{"formula": "AlF3", "case": "PKA on the Al sublattice, α-AlF3, PKA with 6 F neighbours, 176-atom cell, T = 0 K, launched ~3° off [10-10], 40° off the nearest bond, impact parameter 1.1 Å with the F atom 1.4 Å ahead, one run, PKA energy 81 eV", "xc": "r2SCAN molecular dynamics", "remark": "there may be one vacancy fewer", "number of aluminum vacancies remaining": 2, "number of fluorine vacancies remaining": 0.00}